DFT results

With DFT (r2SCAN), we obtain for a Zn atom (neighbours O at 1.95, 1.95, 1.96 and 2.00 Å; nearest metal In at 3.00 Å; 4.76 Å from the defect) at an O vacancy (charge +1; the missing O was bonded to 2 Ga and 1 Zn; nearest metals Ga at 1.8 Å, Zn at 2.0 Å, Ga at 2.6 Å, Ga at 3.0 Å and Zn at 3.5 Å) in amorphous InGaZnO₄ generated with a cooling rate of 3 K/ps (remark: not checked against measurements; a learned potential made the glass; the isotropic part lacks core polarization; this form is never the stable one in HSE06) a ⁶⁷Zn Fermi contact coupling constant of 12.5 MHz, a smallest-magnitude principal value of the ⁶⁷Zn hyperfine tensor of 11.4 MHz, a principal ⁶⁷Zn hyperfine coupling constant of intermediate magnitude of 11.9 MHz and a principal value of A(⁶⁷Zn) with the largest magnitude of 14.4 MHz. Calculations on the reaction SiH4* + F* → SiH3* + HF* on Mo(110) precovered with 7.1 F per nm² (1.12 nm² cell) with r²SCAN+rVV10//rev-vdW-DF2 (remark: not checked against measurements; the layer rearranges into a higher form than its reference, and a lower one may exist; an adsorbed state may be short-lived; it may split as it lands) yield a ΔE of reaction with adsorbates at infinite separation of 1.11 eV. With r²SCAN on r²SCAN+rVV10 geometries, we obtain for a polar o-phase (Pca21) ZrO₂ (001) film with 6 layers of metal ions and vacuum on both sides (c as polar axis, F⁻ bound to the positive polar surface and F on O sites of the negative one, areal density 1 per 27 Å² each) (remark: not checked against measurements) a surface energy (mean of both faces, relative to the crystal and free HF and H2O at 0 K) of 0.99 J m⁻², a formation energy relative to bulk monoclinic P21/c and gas-phase HF and H₂O at 0 K of 325.4 meV per cation, a ΔE_bulk of the parent phase relative to the m-phase (P21/c) of 50.0 meV per cation and an E_vac at the face with positive polarisation charge referenced to E_vac at the face with negative polarisation charge of -1.08 eV. With harmonic transition-state theory on r²SCAN+rVV10//rev-vdW-DF2, we obtain for the reaction Cu(hfac)(vtms)* → Cu(vtms)* + hfac* on Al-terminated θ-CuAl2(001) precovered with 15.9 Al per nm² (1.83 nm² cell, hfac: hexafluoroacetylacetonate, vtms: vinyltrimethylsilane, SiC5H12) (remark: the same calculation in rev-vdW-DF2 missed its lab check on clean surfaces' barriers; the saddle has no imaginary mode on a rigid slab; the surface itself rearranges; may be too fast, as any rise to the separated fragments isn't counted) a common logarithm of the reaction probability per molecule striking the surface from the gas at 300 °C of 0.0. Calculations on intact adsorbed HfI4 on (0001)-oriented crystalline SiO₂ (α-quartz) with 9.7 geminal surface hydroxyls per nm² (areal coverage of 0.70 per square nanometer) with r²SCAN on r²SCAN+rVV10 geometries yield an E_vac(with adsorbate) − E_vac(without adsorbate) of 0.43 eV. With r²SCAN+rVV10, we obtain for Fe-substituted Pbca ZrO₂ (antipolar orthorhombic), Fe/(all cations) = 12.5%, compensating O vacancy site fraction = 3.12% (relaxed lattice parameters and positions (zero stress), one Zr₂₈Fe₄O₆₂ SQS, no configurational averaging) (remark: not checked against measurements) an E − E_Pca2_1 of 6.0 meV per formula unit. Calculations on A15 Mo₃Sn (after r2SCAN structural relaxation) with LAK yield a ballistic conductance per unit area across the (001) plane of 0.772 ×10¹⁵ S/m², a ballistic conductance per unit area across the (110) plane of 0.755 ×10¹⁵ S/m² and a ballistic conductance per unit area across the (111) plane of 0.758 ×10¹⁵ S/m². Calculations on an isolated pair of neutral Na and Kr atoms (lowest electronic state found, relative to the separate atoms) with scalar-relativistic ωB97M-V (remark: not checked against measurements) yield an interaction energy at a separation of 0.2 Å of 7615.6 eV, an interaction energy at a separation of 0.25 Å of 4795.5 eV, an interaction energy at a separation of 0.3 Å of 3145.3 eV, an interaction energy at a separation of 0.35 Å of 2140.4 eV, an interaction energy at a separation of 0.4 Å of 1511.3 eV and an interaction energy at a separation of 0.45 Å of 1105.1 eV.